Computed values

G0W0 with the Bethe-Salpeter equation (from r²SCAN) predicts that rhombohedral barium titanate [R3m] has an energy of the lowest direct exciton by G0W0 and the Bethe-Salpeter equation of 4.22 eV and a calculated binding energy of the exciton that the optical gap counts of 0.43 eV. G0W0 with the Bethe-Salpeter equation (from r²SCAN) predicts that CsNbO₂F₂ [P31m] has an energy of the lowest direct exciton by G0W0 and the Bethe-Salpeter equation of 4.30 eV and a calculated binding energy of the exciton that the optical gap counts of 1.90 eV. G0W0 with the Wannier-Mott model (from r²SCAN) predicts that orthorhombic perovskite strontium stannate [Pnma] has an energy of the lowest direct exciton by G0W0 and the Bethe-Salpeter equation of 3.87 eV. G0W0 with the Bethe-Salpeter equation (from r²SCAN) gives K₂HgF₂ [I4/mmm] an energy of the lowest direct exciton by G0W0 and the Bethe-Salpeter equation of 3.78 eV and a calculated binding energy of the exciton that the optical gap counts of 0.82 eV. G0W0 with the Bethe-Salpeter equation (from r²SCAN) predicts that NaBa₂AgO₄ [I4/mmm] has an energy of the lowest direct exciton by G0W0 and the Bethe-Salpeter equation of 1.95 eV and a binding energy of the lowest singlet exciton on G0W0's levels of 1.28 eV. G0W0 with the Wannier-Mott model (from r²SCAN) gives TlInCl₂ [P2₁/m] an energy of the lowest direct exciton by G0W0 and the Bethe-Salpeter equation of 2.96 eV. G0W0 with the Wannier-Mott model (from r²SCAN) predicts that Li2Mg5Ge2Te8 [P-3m1] has an energy of the lowest direct exciton by G0W0 and the Bethe-Salpeter equation of 1.86 eV. G0W0 with the Wannier-Mott model (from r²SCAN) predicts that TlBa2NbO6 [Fm-3m] has an energy of the lowest direct exciton by G0W0 and the Bethe-Salpeter equation of 4.01 eV. G0W0 with the Bethe-Salpeter equation (from r²SCAN) predicts that As₈O₁₁ [P1] has an energy of the lowest direct exciton by G0W0 and the Bethe-Salpeter equation of 3.49 eV and a calculated binding energy of the exciton that the optical gap counts of 1.23 eV. G0W0 with the Bethe-Salpeter equation (from r²SCAN) gives Na₂PdP₂S₆ [C2/m] an energy of the lowest direct exciton by G0W0 and the Bethe-Salpeter equation of 1.87 eV and a binding energy of the lowest singlet exciton on G0W0's levels of 0.70 eV. G0W0 with the Bethe-Salpeter equation (from r²SCAN) gives NaBC₄O₈ (sodium bis(oxalato)borate) [I4̄2m] an energy of the lowest direct exciton by G0W0 and the Bethe-Salpeter equation of 4.49 eV and a calculated binding energy of the exciton that the optical gap counts of 3.27 eV. G0W0 with the Wannier-Mott model (from r²SCAN) gives Cd₂ZnTeO₆ [P2₁/c] an energy of the lowest direct exciton by G0W0 and the Bethe-Salpeter equation of 3.05 eV. G0W0 with the Wannier-Mott model (from r²SCAN) gives Cs₄Te₂Se₃S [P1] an energy of the lowest direct exciton by G0W0 and the Bethe-Salpeter equation of 1.88 eV. G0W0 with the Bethe-Salpeter equation (from r²SCAN) gives Na₂Ta₂O₅F₂ [I4₁md] an energy of the lowest direct exciton by G0W0 and the Bethe-Salpeter equation of 5.09 eV and a calculated binding energy of the exciton that the optical gap counts of 1.05 eV.